r2SCAN run on interstitial O near the interface of orthorhombic Hf0.5Zr0.5O2(100) on amorphous SiO2, 5.6 Å into the orthorhombic Hf0.5Zr0.5O2 from interface 2, bonded to 2 Hf + 1 O at charge 0, bonded to 2 Hf + 1 Zr at charge -2 (remark: one site in one model; the same calculation in HSE06 missed its lab check) finished: trap energy above the o-Hf0.5Zr0.5O2 valence band maximum, 0/-2 transition = 1.49 eV